Simulation summary

Q: What does HISS give for N_O in low-density a-InGaZnO4 (5.53 g/cm³) (O site, first coordination shell in the undefected structure: 2 Zn (1.84, 1.87 Å) + 1 In (2.11 Å)) (remark: a learned potential made the glass; not checked against measurements, and a related check on crystals missed; a single hole may be bound too weakly; one site in one model; may include the glass's own relaxation)?
A: The effective two-electron correlation energy (U_eff) is 0.30 eV.

Task: estimate the DFT-r2SCAN result for C substituting for Si close to the interface of SiO2 with the polar 4H-SiC surfaces (4H-SiC(000-1)/SiO2, C face, interface 2, 1.4 Å inside the SiC, site coordination 4 C) (remark: one site in one model; the same calculation in HSE06 missed its lab check).
Answer: spacing of the (q/q−1) and (q+1/q) charge transition levels, U_eff = ε(q/q−1) − ε(q+1/q), at q = 0 3.28 eV

Q: What does TASK give for near-interface N vacancy in SiO2/GaN(1-100) (6.2 Å deep in GaN, measured from interface 2, 4-fold coordinated by Ga) (remark: one site in one model; the same calculation in HSE06 missed its lab check)?
A: The spacing of the (q/q−1) and (q+1/q) charge transition levels, U_eff = ε(q/q−1) − ε(q+1/q), at q = +2 is -0.15 eV, the spacing of the (q/q−1) and (q+1/q) charge transition levels, U_eff = ε(q/q−1) − ε(q+1/q), at q = +1 is 2.73 eV and the spacing of the (q/q−1) and (q+1/q) charge transition levels, U_eff = ε(q/q−1) − ε(q+1/q), at q = 0 is 0.12 eV.

Task: estimate the HISS result for interstitial H near the interface of amorphous Al2O3 on amorphous InGaZn4O7 (3.9 Å into the amorphous InGaZn4O7 from interface 2, bonded to 1 O at charge +1, bonded to 1 In + 1 Zn at charge -1) (remark: one site in one model; includes a wider rearrangement of the stack; its depth differs with its charge; the same calculation in HSE06 missed its lab check).
Answer: spacing of the (q/q−1) and (q+1/q) charge transition levels, U_eff = ε(q/q−1) − ε(q+1/q), at q = 0 -3.84 eV

Task: estimate the DFT-r2SCAN result for interstitial O2 in an amorphous In–Ga–Zn oxide with atomic ratio In:Ga:Zn = 2:1:1 (mean over sites next to voids) (remark: a learned potential made the glass; not checked against measurements, and a related check on crystals missed).
Answer: effective two-electron correlation energy (U_eff) 0.04 eV

Task: estimate the DFT-HSE06 result for a vacant N site near the interface of SiO2 on Si3N4 (distance to interface 1 = 4.6 Å, in a-Si3N4, Si coordination number 3) (remark: one site in one model; not converged with the cell's size; this method missed its lab check).
Answer: spacing of the (q/q−1) and (q+1/q) charge transition levels, U_eff = ε(q/q−1) − ε(q+1/q), at q = +1 2.59 eV, spacing of the (q/q−1) and (q+1/q) charge transition levels, U_eff = ε(q/q−1) − ε(q+1/q), at q = 0 0.19 eV and spacing of the (q/q−1) and (q+1/q) charge transition levels, U_eff = ε(q/q−1) − ε(q+1/q), at q = -2 0.34 eV

Q: What does DFT-r2SCAN give for interstitial O in amorphous In-Zn oxide (In:Zn = 1:3) (at a site where it rests at charge 0 as a peroxide ion, with O bonded to Zn at 1.98 Å, Zn at 2.04 Å, Zn at 2.42 Å, and O bonded to Zn at 1.98 Å, Zn at 2.04 Å) (remark: a learned potential made the glass; not checked against measurements, and a related check on crystals missed; a single hole may be bound too weakly; one site in one model)?
A: The effective two-electron correlation energy (U_eff) is -0.32 eV.

Q: What does DD-PBE0 give for amorphous indium gallium oxide (1:2 In:Ga) with one O replaced by N (on a threefold-coordinated O site with Ga neighbors at 1.86, 1.87 and 2.06 Å in the pristine host) (remark: a learned potential made the glass; not checked against measurements, and a related check on crystals missed; a single hole may be bound too weakly; one site in one model)?
A: The effective two-electron correlation energy (U_eff) is 0.28 eV.

Task: estimate the DFT-r2SCAN result for a Si dangling bond (backed by three Si, a model of the Pb1 centre) near the interface of SiO2/Si(001) interface (model 2) (in the silicon, 1.1 Å away from interface 2) (remark: one site in one model; the same calculation in HSE06 failed its lab check).
Answer: spacing of the (q/q−1) and (q+1/q) charge transition levels, U_eff = ε(q/q−1) − ε(q+1/q), at q = 0 1.04 eV

Task: estimate the DD-PBE0 result for interstitial O in amorphous In-Ga oxide (In:Ga = 1:5) (at a site where it rests at charge 0 as a peroxide ion, with O bonded to Ga at 1.88 Å, In at 2.13 Å, and O bonded to Ga at 1.96 Å, Ga at 1.98 Å) (remark: a learned potential made the glass; not checked against measurements, and a related check on crystals missed; a single hole may be bound too weakly; one site in one model).
Answer: effective two-electron correlation energy (U_eff) -0.22 eV

Task: estimate the DFT-HSE06 result for oxygen interstitial defect in amorphous In-Ga-Zn oxide of metal composition In:Ga:Zn = 4:1:1 (at a site where it rests at charge 0 as a peroxide ion, with O bonded to In at 2.32 Å, In at 2.35 Å, Zn at 2.49 Å, and O bonded to In at 2.24 Å, In at 2.27 Å, In at 2.62 Å) (remark: a learned potential made the glass; not checked against measurements, and a related check on crystals missed; a single hole may be bound too weakly; one site in one model; includes a lasting rearrangement of the glass).
Answer: effective two-electron correlation energy (U_eff) -0.91 eV

Q: What does DFT-r2SCAN give for a Ga vacancy near the interface of Al2O3 on GaN(0001) (6.1 Å into the GaN from interface 1 (Ga-face (0001) GaN against Al2O3), site bonded to 4 N) (remark: one site in one model; the defect moves or rebonds away from this site; not converged with the cell's size; a broken-symmetry spin state; the same calculation in HSE06 missed its lab check)?
A: The spacing of the (q/q−1) and (q+1/q) charge transition levels, U_eff = ε(q/q−1) − ε(q+1/q), at q = +2 is -0.14 eV and the spacing of the (q/q−1) and (q+1/q) charge transition levels, U_eff = ε(q/q−1) − ε(q+1/q), at q = +1 is -0.24 eV.

Task: estimate the DFT-HSE06 result for an O vacancy near the interface of monoclinic HfO2(001) on amorphous SiO2 (0.8 Å into the monoclinic HfO2 from interface 2, at a site bonded to 2 Hf) (remark: one site in one model; a lower electronic state wasn't relaxed; this method missed its lab check).
Answer: spacing of the (q/q−1) and (q+1/q) charge transition levels, U_eff = ε(q/q−1) − ε(q+1/q), at q = -1 0.49 eV

Task: estimate the DFT-HSE06 result for a peroxide defect (q = +2) formed by hole self-trapping in amorphous In-Ga oxide with In:Ga = 3:1 (on atoms within a few Å of an O site at the VBM, initially bonded to Ga (2.03 Å), In (2.08 Å) and In (2.08 Å)) (remark: a learned potential made the glass; not checked against measurements, and a related check on crystals missed; a single hole may be bound too weakly; one site in one model).
Answer: effective two-electron correlation energy (U_eff) -0.71 eV

Q: What does DFT-HSE06 give for an O vacancy near the interface of amorphous HfO2 on amorphous In3GaZn2O8 (2.0 Å into the amorphous HfO2 from interface 1, at a site bonded to 2 Hf + 1 Zn) (remark: one site in one model; the carrier is trapped on other atoms nearby; not converged with the cell's size; a lower structure may be missing; this method missed its lab check)?
A: The spacing of the (q/q−1) and (q+1/q) charge transition levels, U_eff = ε(q/q−1) − ε(q+1/q), at q = +1 is -0.68 eV.

Q: What does HSE06 (relaxed in HSE06) give for interstitial O in amorphous In-Zn oxide (In:Zn = 5:1) (at a site where it rests at charge 0 as a peroxide ion, with O bonded to In at 2.11 Å, In at 2.27 Å, and O bonded to Zn at 2.15 Å, In at 2.23 Å, In at 2.23 Å) (remark: a learned potential made the glass; not checked against measurements, and a related check on crystals missed; one site in one model)?
A: The effective two-electron correlation energy (U_eff) is -0.94 eV.